First-principles data

compound	space group	case	theory	result
TiCoAs	Pnma	-	r2SCAN	formation energy from the elements -0.76 eV/atom
Hg2Pd	No. 123	-	r2SCAN	formation energy from the elements -0.18 eV/atom
Pa3Ce	No. 221	(110) face	PBE	work function φ 3.26 eV
MgPt7Ag	P312	(0001) surface	PBE	surface energy γ 1.10 J m⁻²